Calculated properties

[r2SCAN meta-GGA] Ca3LaP3 (space group P213, No. 198), 600 K: frequency below which heat is carried in 100 nm grains (50%) = 54 cm-1, frequency below which heat is carried in 100 nm grains (90%) = 199 cm-1
[r2SCAN meta-GGA] CdThMo3O12 (space group P63/m, No. 176), 300 K: frequency below which heat is carried in 100 nm grains (50%) = 45 cm-1, frequency below which heat is carried in 100 nm grains (90%) = 289 cm-1
[r2SCAN meta-GGA] BiInTeO6 (space group P-31c, No. 163), 300 K: frequency below which heat is carried in 100 nm grains (50%) = 66 cm-1, frequency below which heat is carried in 100 nm grains (90%) = 332 cm-1
[r²SCAN+rVV10] PdO2 (space group P63mc), at 300 K: frequency below which heat is carried in 100 nm grains (50%) = 156 cm-1, frequency below which heat is carried in 100 nm grains (90%) = 295 cm-1
[r²SCAN+U] barium iron niobate (space group Fm-3m, No. 225), 600 K: frequency below which heat is carried in 100 nm grains (50%) = 108 cm-1, frequency below which heat is carried in 100 nm grains (90%) = 320 cm-1
[r²SCAN+rVV10] Ba2SnSe3F2 (space group Pnma), at 300 K: frequency below which heat is carried in 100 nm grains (50%) = 44 cm-1, frequency below which heat is carried in 100 nm grains (90%) = 106 cm-1
[r2SCAN meta-GGA] Ba2SrSi6O12N2 (space group P-3), at 600 K: frequency below which heat is carried in 100 nm grains (50%) = 106 cm-1, frequency below which heat is carried in 100 nm grains (90%) = 640 cm-1
[r²SCAN+rVV10] Rb3BS3 (space group P21/c, No. 14), 300 K: frequency below which heat is carried in 100 nm grains (50%) = 27 cm-1, frequency below which heat is carried in 100 nm grains (90%) = 82 cm-1
[r2SCAN meta-GGA] RbZn2(BO3)Br2 (space group R32), at 300 K: frequency below which heat is carried in 100 nm grains (50%) = 55 cm-1, frequency below which heat is carried in 100 nm grains (90%) = 162 cm-1
[r2SCAN meta-GGA] TiRhSn (space group Cm, No. 8), 600 K: frequency below which heat is carried in 100 nm grains (50%) = 68 cm-1, frequency below which heat is carried in 100 nm grains (90%) = 156 cm-1
[r2SCAN meta-GGA] α-cerium sesquisulfide, 600 K: frequency below which heat is carried in 100 nm grains (50%) = 57 cm-1, frequency below which heat is carried in 100 nm grains (90%) = 132 cm-1
[r²SCAN+U] NaCrSi2O6 (space group C2/c, No. 15), 600 K: frequency below which heat is carried in 100 nm grains (50%) = 112 cm-1, frequency below which heat is carried in 100 nm grains (90%) = 488 cm-1